Computed values

RPA@PBEsol run on RhCo3N [Pm-3m] (remark: doubtful: it includes the strain energy of another functional's geometry) finished: E_f = 0.12 eV per atom
hybrid DFT (HSE06) run on CsSrCO3F [P-6m2], -3% biaxial strain in the (11-20) plane finished: unit-cell edge length a = 5.310 angstrom, c = 4.807 angstrom, ρ = 4.127 g/cm3, mean nearest-neighbor separation = 1.842 angstrom, d_min(Sr–first shell) = 2.403 angstrom, distance from Sr to its farthest first-shell neighbor = 2.774 angstrom
hybrid DFT (HSE06) run on WNbV10 [P2/m, #10] (remark: doubtful: it includes the strain energy of another functional's geometry) finished: relative energy E_rel (reference: C2/m ordering) = -3.364 meV/atom
r2SCAN+D3(BJ) run on C4H12F4O2Se2Sn2 [P-1, #2], under 0.5 GPa pressure finished: unit-cell edge length a = 5.601 angstrom, length of lattice vector b = 7.503 angstrom, c = 7.760 angstrom, ρ = 3.164 g/cm3, mean nearest-neighbor separation = 1.408 angstrom, d_min(O–first shell) = 1.715 angstrom
rev-vdW-DF2 run on Sc2AlInSe6 [Cm] finished: E_f = -1.14 eV per atom
SG4 run on KLiZn3O4 [Cm], +1% biaxial strain in the (001) plane finished: average electron effective mass = 0.28 m0
DFT (r2SCAN) run on Sc2Se3 (scandium(III) selenide) [Immm, #71], lattice parameters set to Ag2Se3 values finished: mean density of states in a window of roughly ±0.2 eV centred on EF = 0.641 states/eV per atom
DFT (LDA) run on 1T-platinum(IV) sulfide, under biaxial strain of +1% in the (10-10) plane finished: E_strained − E_unstrained = 1.488 meV/atom, average in-plane stress (tensile positive) = 1.418 GPa
DFT (LDA) run on Ni2VSi3 [Fmmm, #69] (remark: doubtful: it includes the strain energy of another functional's geometry) finished: relative energy E_rel (reference: P-4m2 ordering) = 54.63 meV/atom
DFT (PBEsol) run on InMo2C [R3m, #160] finished: mean density of states in a window of roughly ±0.2 eV centred on EF = 0.580 states/eV per atom, mean magnitude of the group velocity on the Fermi surface = 4.459 10⁵ m/s
DFT (r2SCAN) run on BeHg3STe3 [R3m, #160] finished: elastic stiffness c44 = 13.25 GPa, Poisson's ratio (Voigt–Reuss–Hill average) = 0.352, polycrystalline longitudinal sound velocity = 3.065 km/s, polycrystalline shear wave velocity = 1.463 km/s, Debye temperature ΘD from the average sound velocity = 158.0 K
LDA (VWN) run on PdNi2Sn [P4/mmm] finished: mean density of states in a window of roughly ±0.2 eV centred on EF = 0.583 states/eV per atom, mean magnitude of the group velocity on the Fermi surface = 1.692 10⁵ m/s